Calculations on RbZr2NiIr3PdAl2As2 (P3m1) with DFT (r2SCAN) yield a density ρ of 9.03 g/cm3, a cohesive energy (E_coh) of 5.46 eV/atom and a total DOS at the Fermi energy of 0.281 per eV per atom. With DFT (r2SCAN), we obtain for ST12 Ge a density ρ of 5.77 g/cm3, a ΔE vs. competing phases of 177 meV/atom and a cohesive energy (E_coh) of 3.70 eV/atom. In experiments on Ge (P43212), the density is 5880 kg/m³ (γ, tP12, metastable, decompressed from high pressure). In experiments on Ge (Fd-3m), the cohesive energy is 376.6 kJ/mol (enthalpy of atomization). With r2SCAN+rVV10, we obtain for HgLi2Cl4 (Imma) a density ρ of 3.92 g/cm3, a ΔE vs. competing phases of 23 meV/atom and a cohesive energy (E_coh) of 2.87 eV/atom. Calculations on Y2CO (I41/amd) with DFT (r2SCAN) yield a density ρ of 5.61 g/cm3, a ΔE vs. competing phases of -55 meV/atom and a total DOS at the Fermi energy of 0.03 per eV per atom. With r2SCAN+rVV10, we obtain for WF6 (Pnma) a density ρ of 5.24 g/cm3, a ΔE vs. competing phases of -532 meV/atom and a cohesive energy (E_coh) of 4.84 eV/atom. In experiments on WF6 (Pnma), the density is 4.56 g/cm³ (orthorhombic). Calculations on TiPb15O17 (Pmm2) with r2SCAN+rVV10 yield a density ρ of 9.25 g/cm3, a ΔE vs. competing phases of 5 meV/atom and a cohesive energy (E_coh) of 4.49 eV/atom. Calculations on RuLaGe3 (Pm-3n) with DFT (r2SCAN) yield a density ρ of 7.87 g/cm3, a cohesive energy (E_coh) of 4.97 eV/atom and a total DOS at the Fermi energy of 0.573 per eV per atom. With r2SCAN+rVV10, we obtain for ErTlTe2 (R-3m) a density ρ of 7.78 g/cm3 and a ΔE vs. competing phases of -51 meV/atom. Measurements on ErTlTe2 (R-3m) find a density of 7.58 g/cm³ (α-NaFeO2 type, X-ray density).